Computed values

Crystal	Space group	Method	Result
LiPa8S17	#12	r2SCAN meta-GGA	avg. Bader vol. (Li) 3.2 Å3; avg. Bader vol. (Pa) 19.1 Å3; avg. Bader vol. (S) 25.1 Å3
La2Fe12P7	#6	r2SCAN meta-GGA	avg. Bader vol. (La) 18.6 Å3; avg. Bader vol. (Fe) 11.1 Å3; avg. Bader vol. (P) 16.6 Å3